First-principles data

When H2 adsorbed on a full inhibitor layer of aniline (bound by aniline → C6H6N* + ½ H2; 4.5 per nm²) on bare TiN(100) (1.78 nm² cell) is calculated with optB88-vdW//r2SCAN+rVV10 (remark: r2SCAN+rVV10 missed its lab check on layers' densities and losses), the adsorption energy of the intact molecule, negative when bound is -0.20 eV.
We ran ωB97X-D3(BJ) on gaseous MoH2⁻ (sextet, anion of: molybdenum dihydride) and found that its stockholder (Hirshfeld) charge on Mo is -0.34 e, its charge on each hydrogen atom by Hirshfeld partitioning is -0.33 e, its integrated spin density on the Mo atom (Hirshfeld partitioning) is 4.90 and its spin population (Hirshfeld) of each hydrogen atom is 0.05.
When a Zn atom (bonded to 4 O; 3.60 Å from the defect) (the lower in coupling of 2 such) at an O vacancy holding one H (charge -1; as H on metal; the missing O was bonded to 1 In and 3 Zn; nearest metals In at 1.9 Å, Zn at 1.9 Å, Zn at 2.3 Å, Zn at 2.4 Å and Zn at 3.6 Å) in a-InZnO (In:Zn = 1:2) is calculated with DFT-r2SCAN (remark: such values missed their lab check; a learned potential made the glass; it may ionize in a larger cell; metals trap two of the electrons, and in HSE06 such forms are almost never as stable as charge +1), the ⁶⁷Zn quadrupolar coupling constant C_Q is 22.5 MHz and the quadrupolar asymmetry parameter η<sub>Q</sub> is 0.71.
We ran HSE06-D3(BJ)//r2SCAN+rVV10 on the etch step (*Si)2(*SiH)CH + HCl(g) → (*Si)(*SiH)CH2 + *SiCl (HCl breaking the C-Si back bond; C in place of the reacting Si atom) on dimerized Si(100)-(2×1) with one terminal Si-H bond per dimer atom (in-plane cell area of 1.18 nm²) (remark: its k-points omit Γ, so the gap may be too wide) and found that its calculated band gap of the thin slab before the reaction step, including surface states is 2.08 eV, its pre-reaction highest occupied energy level of the slab with respect to vacuum is -5.43 eV, its vacuum-aligned LUMO level of the starting slab is -3.35 eV, its calculated gap between the highest occupied and lowest unoccupied levels of the thin slab at the TS, including surface states is 2.04 eV and its calculated E<sub>g</sub> of the thin slab with adsorbed products, surface states included is 2.20 eV.
We ran r2SCAN+rVV10 on the band of the bend of OH bonded to Ge (2 modes per cell) at the reacting site after the step O-H* + MoO2Cl2 → O-MoO2Cl* + HCl on fully passivated Ge(100)-2×1 with one OH on each dimer atom along one side of the row and one H on each along the other (simulation cell of 1.3 nm²) (remark: the product may have lower forms) and found that its intensity-weighted harmonic frequency ΣI_iω_i/ΣI_i is 916 cm⁻¹ and its ω<sub>harm</sub> (D in place of H) is 687 cm⁻¹.
We ran rev-vdW-DF2//r2SCAN+rVV10 on the removal of one surface atom as NiCl2(g) on initially bare Ni(111), after adsorbing 6.4 Cl per nm² (0.62 nm² cell) (remark: not checked against measurements; an upper bound; its electronic state is in doubt) and found that its energy required for removal at the least strongly held site found, any ligands being taken from the surface is 5.06 eV.
When a Be<sub>Ga</sub> center in cubic gallium arsenide (tetrahedral T<sub>d</sub> center with net charge -1) is calculated with PBEsol at r2SCAN's lattice, the average distance between the defect Be and its 4 neighbouring As atoms in a supercell of 64 lattice sites sampled at a single k-point is 2.284 Å.
We ran PBEsol + Boltzmann transport with a constant mean free path on silver subfluoride (Ag2F) (P-3m1) (r2SCAN structure) (remark: the same calculation in r2SCAN missed its lab check; so anisotropic that a polycrystal's value can lie far from the mean) and found that its apparent carrier conc. n<sub>Hall</sub> at 295 K (from magnitude of avg. R<sub>H</sub>) is 3.05 ×10²² cm⁻³ and its Hall mobility μ<sub>H</sub> at 295 K per nanometer of mean free path is 0.886 cm2/V·s.
We ran LAK + Boltzmann transport with a constant relaxation time on CsCl-type TiBe (r2SCAN-relaxed structure) (remark: the same calculation in r2SCAN missed its lab check on Hall coefficients for a constant mean free path) and found that its ordinary Hall coefficient R<sub>0</sub> in the weak-field limit at 295 K (negative for electron-like carriers) is 7.95 ×10⁻¹⁰ m³/C.
We ran DFT-r2SCAN on a Zn atom (bonded to 4 O at 1.97 to 2.10 Å) in a-InZnO (In:Zn = 1:3) (undefected host, quenched structure no. 3) (remark: such values missed their lab check; a learned potential made the glass) and found that its ⁶⁷Zn quadrupolar coupling constant C_Q is 16.3 MHz and its quadrupolar asymmetry parameter η<sub>Q</sub> is 0.17.
When a free pair of neutral titanium and yttrium atoms (ΔE = E<sub>pair</sub> − ΣE_atom, lowest electronic state identified) is calculated with scalar-relativistic CCSD(T) (remark: not checked against measurements; less sure, as one determinant describes the pair poorly), the interatomic potential at 1.8 Å is 2.312 eV, the interatomic potential at 2 Å is 0.570 eV and the interatomic potential at 2.2 Å is -0.304 eV.
When HfI4 adsorbed on a full inhibitor layer of ethanol (bound by EtOH → C2H5O* + ½ H2; 5.7 per nm²) on clean ruthenium (0001) surface (supercell area of 1.57 nm²) is calculated with r2SCAN+rVV10 (remark: it binds more strongly between the inhibitors), the closest I···H contact, I of the molecule to H of an inhibitor is 3.17 Å, the h(Hf) of the precursor above the uppermost heavy atom of the unperturbed layer is 3.0 Å and the Bader net charge of the adsorbate is -0.02 e.